DFT results

Q: What does r2SCAN meta-GGA give for CaAgBi2 (space group P4/nmm)?
A: The elastic constant C33 is 53.08 GPa, the elastic constant C44 is 11.08 GPa, the Poisson's ratio (Hill average) is 0.345, the longitudinal speed of sound in a polycrystal is 2.762 km/s, the transverse speed of sound in a polycrystal is 1.342 km/s and the elastic Debye temperature is 149.0 K.

Task: estimate the HSE06 hybrid DFT result for Ga2In2As3Sb (space group P3m1).
Answer: elastic constant C33 127.1 GPa, elastic constant C44 27.86 GPa, Poisson's ratio (Hill average) 0.261, Vickers hardness (empirical estimate) 5.035 GPa, longitudinal speed of sound in a polycrystal 4.349 km/s and transverse speed of sound in a polycrystal 2.472 km/s

Task: estimate the DFT (PBEsol) result for 9R-ZnS (space group R3m).
Answer: elastic constant C33 148.0 GPa, elastic constant C44 29.08 GPa, Poisson's ratio (Hill average) 0.310, longitudinal speed of sound in a polycrystal 5.438 km/s, transverse speed of sound in a polycrystal 2.855 km/s and elastic Debye temperature 354.9 K
As measured, ZnS (phase not stated) has a Debye temperature of 309 K (from elastic constants). As measured, ZnS (sphalerite, F-43m) has a Poisson's ratio of 0.29 (CVD material), a longitudinal speed of sound of 5.38 km/s (isotropic polycrystal average) and a transverse speed of sound of 2.56 km/s (mean value for mineral).

Task: estimate the DFT (PBEsol) result for In3Ag2Co2Sb3 (space group P3m1) (keeping the In3Cu2Co2Sb3 lattice).
Answer: elastic constant C33 190.0 GPa, elastic constant C44 53.24 GPa, Poisson's ratio (Hill average) 0.377, longitudinal speed of sound in a polycrystal 4.409 km/s, transverse speed of sound in a polycrystal 1.961 km/s and elastic Debye temperature 247.2 K

Task: estimate the HSE06 hybrid DFT result for Ba5As2OTe (space group P4/mmm) (keeping the Ba5Sb2OTe lattice).
Answer: elastic constant C33 44.47 GPa, elastic constant C44 17.32 GPa, Poisson's ratio (Hill average) 0.218, longitudinal speed of sound in a polycrystal 3.329 km/s, transverse speed of sound in a polycrystal 1.999 km/s and elastic Debye temperature 195.0 K

Q: What does r2SCAN meta-GGA give for Ru2RhAl4 (space group R-3m)?
A: The elastic constant C33 is 296.0 GPa, the elastic constant C44 is 47.99 GPa, the Poisson's ratio (Hill average) is 0.324, the longitudinal speed of sound in a polycrystal is 6.298 km/s, the transverse speed of sound in a polycrystal is 3.212 km/s and the elastic Debye temperature is 437.9 K.

Task: estimate the HSE06 hybrid DFT result for V4AuAlC2 (space group P-6m2).
Answer: elastic constant C33 343.5 GPa, elastic constant C44 109.8 GPa, Poisson's ratio (Hill average) 0.254, longitudinal speed of sound in a polycrystal 6.796 km/s, transverse speed of sound in a polycrystal 3.904 km/s and elastic Debye temperature 565.3 K

Task: estimate the B1WC result for Ba2CN2H2 (space group P-3m1).
Answer: elastic constant C33 72.42 GPa, elastic constant C44 5.43 GPa, Poisson's ratio (Hill average) 0.374, longitudinal speed of sound in a polycrystal 3.913 km/s, transverse speed of sound in a polycrystal 1.753 km/s and elastic Debye temperature 217.3 K